1. a 2-atom Mo cluster on TiN(111), with a full layer of NH in the places of the next N, unreacted with the surface: RPBE (remark: the same calculation in r2SCAN+rVV10 missed its lab check; rests on an intact structure that is metastable against reacting with the surface; an idealized termination) energy of the heaped or upright form less the flat-lying form 0.28 eV